DFT results

Crystal	Method	Remark	Harmonic-oscillator adsorption free energy at 10 Pa, 200 °C [eV]	Harmonic-oscillator adsorption free energy at 10 Pa, 300 °C [eV]	Harmonic-oscillator adsorption free energy at 10 Pa, 400 °C [eV]
Mo(110) with adsorbed MoO2F	rev-vdW-DF2	this method missed its lab check on binding energies	-3.90	-3.62	-3.34
Ru(0001) with adsorbed CH3CH2CHCH2	rev-vdW-DF2	this method missed its lab check on binding energies	-0.32	-0.04	0.23
atomic Cl adsorbed on Mo/Si-terminated tetragonal MoSi2(110)	optB88-vdW//rev-vdW-DF2	the same calculation in rev-vdW-DF2 missed its lab check on binding energies	-2.75	-2.55	-2.36
H2O adsorbed on Si-terminated C49-TiSi2(021) (axes a < c < b)	r2SCAN+rVV10//rev-vdW-DF2	the same calculation in rev-vdW-DF2 missed its lab check on binding energies	0.63	0.84	1.05